* tetragonal PbTiO3 (space group P4mm), Cl on O's site, on the 1b site with 1 Ti neighbours at a mean 1.76 Å: HSE distance from the Cl atom to its nearest neighbour, Ti (charge +1) 2.40 Å, displacement of the Cl atom from the lattice site (charge +1) 0.02 Å, distance from the Cl atom to its nearest neighbour, Ti (charge 0) 2.38 Å, displacement of the Cl atom from the lattice site (charge 0) 0.04 Å